Simulation summary

monoclinic Cs3YTh2Se6 (cesium yttrium thorium selenide) (space group C2/m, #12) was studied in r2SCAN+rVV10, where its plasma frequency equals 2.39 eV, its rms Fermi velocity equals 3.71 ×10⁵ m/s, its resistivity times mean free path equals 33.0 ×10⁻¹⁶ Ω m², its lowest plasma frequency equals 1.42 eV, its highest plasma frequency equals 2.75 eV and its resistivity times mean free path along best axis equals 25.0 ×10⁻¹⁶ Ω m².